{"compound": "W2IrRh", "space_group": "I4/mmm", "system": "(100) surface, 5.8 Å film", "method": "r2SCAN meta-GGA", "avg. NN distance r_NN [angstrom]": 2.686, "distance between the top and bottom atomic planes of the slab [angstrom]": 3.759, "minimum nearest-neighbour distance [angstrom]": 2.677}
{"compound": "MgLaAgIn", "space_group": "F-43m", "system": "(110) surface, 7.7 Å film", "method": "r2SCAN meta-GGA", "avg. NN distance r_NN [angstrom]": 3.048, "distance between the top and bottom atomic planes of the slab [angstrom]": 5.915, "minimum nearest-neighbour distance [angstrom]": 2.996}